Crystal & Space group & Functional & Remark & Energy of mixing from MgPb2SnS4 and MgPb2SnSe4 in the P2/m structure [meV/atom] \\
\hline
SnPb$_2$MgSeS$_3$ & Pm, No. 6 & BLYP & doubtful: this method may have relaxed the cell to another structure than the given one & -9.74 \\